Calculated properties

formula & space group & system & theory & remark & low-frequency dielectric constant & experiment \\
\hline
CdKCsSe2 & P-4m2, #115 & - & LDA & doubtful & 9.7 & - \\
fluorite cerium(IV) oxide & - & +1.5% uniaxial strain along [111] & PBE & - & 32.2 & unstrained CeO2 (Fm-3m): static permittivity = 21.2 (293 K, at 0.5 to 1.5 MHz) \\
t-zirconium oxide & - & - & PBE & - & 92.9 & static permittivity = 26 (tetragonal, ceramic, 298 K, at 100 kHz) \\
strontium tin oxide (SrSnO3) & Imma, #74 & -3% biaxial strain in the (001) plane & PBEsol & - & 16.5 & unstrained SrSnO3 (perovskite, Pnma): static permittivity = 18 (ceramic, 293 K, at 1 MHz) \\
ZnN2H4S & P21, #4 & - & PBEsol & - & 5.8 & - \\
4H-carborundum & - & +4.5% biaxial strain in the (0001) plane & PBEsol & - & 11.1 & unstrained SiC (4H, P63mc): static permittivity = 9.7 (300 K) \\
aluminium bromide (AlBr3) & C2/m, #12 & - & PBE+D3(BJ) & - & 6.6 & - \\
LiGaMo2O8 & P-1 & - & r²SCAN & - & 9.6 & - \\
anatase-type stannic oxide & - & - & PBEsol & - & 9.6 & SnO2 (cassiterite, P42/mnm): static permittivity = 13 (natural mineral grains) \\
rock salt calcium sulphide & Fm-3m, #225 & - & r²SCAN & - & 10.8 & static permittivity = 9.3 \\
ZnMg2O3 & P-3m1, #164 & +1% biaxial strain in the (11-20) plane, other dimensions held & PBEsol & - & 15.2 & - \\
Al2InP2As & P3m1, #156 & +2.25% shear strain between [1-100] and [11-20] & PBE & doubtful & 12.5 & - \\
CuLi2Cl3 & P-3m1, #164 & - & PBEsol & - & 20.9 & - \\
double perovskite Sr2AlTaO6 & Fm-3m & - & PBE & - & 26.9 & static permittivity = 11.78 (cubic, ordered) \\
zinc-blende GaN & F-43m & - & PBE & - & 11.0 & static permittivity = 9.3 (zincblende) \\
InBN2 & P3m1, #156 & at 6 GPa & PBE & doubtful & 25.3 & - \\